Calculated properties

- MoFe$_{3}$Al$_{8}$ [No. 123]: r2SCAN density 4.96 g/cm^3, energy above the convex hull of competing phases 92 meV per atom, cohesive energy 4.23 eV atom⁻¹, electronic DOS g(E$_{F}$) 0.31 per eV per atom
- CaFeAs$_{2}$ [No. 11]: PBEsol density 5.51 g/cm^3, electronic DOS g(E$_{F}$) 0.30 per eV per atom
- Ni$_{2}$WAl [No. 2]: r2SCAN density 10.85 g/cm^3, energy above the convex hull of competing phases 86 meV per atom, cohesive energy 5.52 eV atom⁻¹, electronic DOS g(E$_{F}$) 0.57 per eV per atom
- TiNb2O5 [R-3]: r2SCAN+U density 5.22 g/cm^3, energy above the convex hull of competing phases 32 meV per atom
- Ti3RuGa2Ge3 [P-421m]: r2SCAN density 6.59 g/cm^3, energy above the convex hull of competing phases 298 meV per atom, cohesive energy 4.48 eV atom⁻¹, electronic DOS g(E$_{F}$) 0.63 per eV per atom
- OsSb$_{2}$O$_{7}$ [No. 15]: r2SCAN+rVV10 density 8.10 g/cm^3, energy above the convex hull of competing phases 4 meV per atom, cohesive energy 4.80 eV atom⁻¹
- Co$_{5}$SiP$_{2}$ [No. 1]: r2SCAN+rVV10 density 7.26 g/cm^3, energy above the convex hull of competing phases 52 meV per atom, electronic DOS g(E$_{F}$) 0.37 per eV per atom
- LaTi$_{4}$Pd$_{2}$ [No. 136]: r2SCAN density 6.46 g/cm^3, energy above the convex hull of competing phases 92 meV per atom, cohesive energy 4.75 eV atom⁻¹, electronic DOS g(E$_{F}$) 0.78 per eV per atom